tetragonal PtZnO2 (P4/nmm, #129) ((001) plane strained biaxially by -2.25%, remaining dimensions unchanged) was studied in SCAN (remark: doubtful: the result may have an error that comes from the set-up or the analysis), where its mean electron effective mass equals 0.36 m_e. PdCo2Si6 (P-3m1) (-1.5% biaxial strain in the (10-10) plane) was studied in DFT (LDA), where its volume equals 13.2 Å³/atom.